{"compound": "Fe4PtPd2Ni3", "space_group": "P4mm, no. 99", "method": "optB86b-vdW", "near-Fermi-level density of states (DOS, window half-width ≈ 0.4 eV) [states/eV per atom]": 1.010, "spin polarization ratio near the Fermi energy [%]": -48.30, "largest single-site spin moment (m_max) [μB]": 2.811}
{"compound": "AuAg14Zn", "space_group": "Amm2, no. 38", "system": "neutral Zn-on-Ag antisite defect (site 1 of 7), 32-atom simulation cell", "method": "DFT-HSE06", "near-Fermi-level density of states (DOS, window half-width ≈ 0.4 eV) [states/eV per atom]": 0.226}